{"formula": "Co5Ca3O10", "sg": "No. 1", "xc": "r2SCAN+U", "remark": "the magnetic order is undecided", "net magnetization [Bohr magnetons per atom]": 0.06}
{"formula": "TlZnVO4", "sg": "R3", "xc": "DFT-r2SCAN", "mass density [g/cc]": 5.16, "cohesive energy of the solid [eV per atom]": 4.79}
{"formula": "Mo2Na3Br9", "sg": "No. 8", "xc": "r2SCAN+rVV10", "mass density [g/cc]": 4.15, "formation energy with respect to competing phases [meV per atom]": 36, "cohesive energy of the solid [eV per atom]": 3.23}
{"formula": "AlTaTiC", "sg": "No. 164", "xc": "DFT-r2SCAN", "rigidity modulus [GPa]": 128.6, "tensile modulus [GPa]": 310}